{"formula": "NbAlCa2O6", "sg": "Fm-3m", "xc": "AM05", "bulk modulus [GPa]": 182}
{"formula": "V2Ta2CN", "sg": "P3m1", "xc": "PBEsol", "bulk modulus [GPa]": 255}